When Hf2ZrTaS8 (P3m1) (at 8 GPa) is calculated with optPBE-vdW, the DOS within ~0.4 eV of E$_F$ is 0.237 states/eV per atom. We ran PBEsol+DMFT on TiNb$_2$In (#131) and found that its maximum long-time d-shell magnetic moment in the paramagnetic phase is 0.316 μB, its maximum instantaneous local moment of a d shell is 1.765 μB and its quasiparticle mass renormalisation is 1.208. When B$_5$AlN$_4$P$_2$ (#146) ((0001)-plane biaxial strain: +0.5%) is calculated with GGA-PBEsol, the directional harmonic mean hole mass ⟨1/m$_h$*⟩⁻¹ is 0.720 m₀, the energy relative to the unstrained structure is 0.813 meV atom⁻¹ and the mean in-plane normal stress in the tension-positive convention is 2.928 GPa. When Hf$_2$FeCo$_6$ (#12) is calculated with GGA-PBEsol, the ΔH$_f$ is -0.27 eV atom⁻¹. We ran r²SCAN on Al$_2$B$_6$N$_5$P$_3$ (#156) and found that its ΔH$_f$ is -0.62 eV atom⁻¹. We ran MS2 on Ta3NbMo2 (I4/mmm) (+1% biaxial strain in the (001) plane) and found that its DOS within ~0.4 eV of E$_F$ is 1.021 states/eV per atom. When V$_3$NP (#140) is calculated with HSE, the calculated VBM–CBM gap is 0.00 eV. Measurements on V3NP (filled Re3B type, Cmcm) find a band gap of 0 eV (a metal, no gap). We ran GGA-PBEsol on KCNS (Pbcm) (remark: doubtful) and found that its softest optical mode frequency at q = 0 (negative if unstable) is 65.16 cm^-1. When TaCoNiGa (#111) is calculated with GGA-PBEsol, the calculated VBM–CBM gap is 0.00 eV. We ran HSE on Ca$_2$FeNi$_3$P$_4$ (#115) (remark: not the ground state; doubtful: the cell isn't fully relaxed) and found that its calculated VBM–CBM gap is 0.00 eV. We ran DFT-LDA on Cs$_4$Au$_2$AsP (#38) and found that its directional harmonic mean hole mass ⟨1/m$_h$*⟩⁻¹ is 0.712 m₀. We ran TM on ZrSeTe (#1) and found that its calculated VBM–CBM gap is 0.00 eV.